Calculated properties

Zr-Pt-Ag compound Zr₄PtAg in P4/mmm, (1 1 0) surface, t_film = 9.4 Å by r²SCAN => average nearest-neighbour interatomic distance 2.838 angstrom, z_max − z_min of the slab's atomic positions 7.061 angstrom, minimum interatomic distance 2.712 angstrom
ScAu in Pm-3m, Y substituting for Sc, 1 in 16 by HSE => density of states within about 0.4 eV of the Fermi energy 0.506 states/eV per atom
Mn2Ni10Al3Ga in Amm2 by MACE-MPA-0 (machine-learned potential) => GH 60.71 GPa, Young's modulus (Voigt–Reuss–Hill average) 161.7 GPa, largest normal-mode wavenumber at the simulation cell's Brillouin-zone center 389.9 cm⁻¹, mixing energy relative to MnNi₅Ga₂ and MnNi₅Al₂ in the I4/mmm structure -0.239 meV atom⁻¹, Poisson's ratio (Voigt–Reuss–Hill average) 0.332, longitudinal wave velocity of the polycrystalline aggregate 5.700 km/s
Sc-Ag-Ga compound ScAgGa in P6̄m2 by GGA-PBEsol => density of states within about 0.4 eV of the Fermi energy 0.614 states/eV per atom
calcium tin sulfide (CaSn₂S₅) in Pmmn, 2D sheet, 1 monolayer by HSE06+D3(BJ) => computed band-gap energy 2.39 eV
(1 1 0) CuAsO₄ surface in I4₁md, t_film = 4.5 Å by r²SCAN => surface formation energy 0.45 J/m²
Mo3Cr4 in I4/mmm, (110) surface, 10.5 Å film by GGA-PBEsol => surface formation energy 3.10 J/m²
titanium cobalt germanide (Ti₄CoGe₃) in I4/mcm, (1 0 1) surface, t_film = 4.4 Å by HISS (remark: doubtful: it includes the strain energy of another functional's geometry) => surface formation energy 1.84 J/m²
strontium aluminum oxide (SrAl₄O₇) in C2/c, Sr-site Nb (Nb_Sr), substitution level 1/4 by GGA-PBEsol => total spin moment per cell 3 Bohr magnetons, highest spin magnetic moment among all atomic sites 1.623 Bohr magnetons
barium strontium manganese oxide (BaSrMnO₄) in I4mm, Sr-site Y (Y_Sr), substitution level 1/4 by r²SCAN => cell parameter a 3.867 angstrom, c lattice constant 12.92 angstrom, mean dopant–neighbour distance over the 9 closest atoms 2.528 angstrom, relative change in volume per atom 0.591 %
zirconium sulfide (ZrS₂), (001)-oriented film, thickness: approx. 13 Å by LDA => CBM depth below vacuum 5.70 eV
Sr-Tl compound SrTl₃, (111)-oriented film, thickness: approx. 8 Å by GGA-PBEsol => E_vac − EF 3.29 eV